DFT results

With r2SCAN+rVV10, we obtain for Ba3Au3P2 (space group Cmcm) a CIELAB lightness L* of 72, a CIELAB a* of -2, a CIELAB b* of 5 and a C* (CIELAB color) of 5.
With r²SCAN, we obtain for EuBeH4 (space group Pnma) a magnetic moment per atom of 1.17 μB per atom.